According to HSE06 hybrid DFT, a pair made of Si-site Mg and Si-site P in α-quartz SiO$_2$ (charge 0, spin 1/2, about C1 symmetry, nucleus: O with 1 Si at 1.58 Å and 1 Mg at 1.86 Å, 2.81 Å from the atom with the most spin) (remark: HSE06, which gave the structure, may spread the hole too far) has a local p-channel spin population (PAW-sphere projection) of 0.118 electrons.